Task: estimate the r²SCAN result for a N interstitial (N_i) in ZnGaInO4 (P2/m) (ordered cation sublattice, most stable configuration taken separately for each charge state) (remark: the supercell may bias an open shell's anisotropy; not checked against measurements).
Answer: slope of the formation energy with tensile biaxial strain in the (001) plane (charge 0) -26 meV/% and slope of the formation energy with tensile strain under uniaxial stress along [100] (charge 0) -28 meV/%

Q: What does r2SCAN+rVV10 give for 1-dimethylamino-2-methyl-2-propanol adsorbed on α-cristobalite SiO2(101) with 4.9 single silanols per nm² (non-dissociative adsorption, θ = 0.61 nm⁻²) (remark: this method missed its lab check)?
A: The adsorption energy (negative if bound) is -1.33 eV.